DFT results

ordered W0.5Mo0.5Te2, nanosheet | DFT (r2SCAN) | CBM depth below vacuum 3.85 eV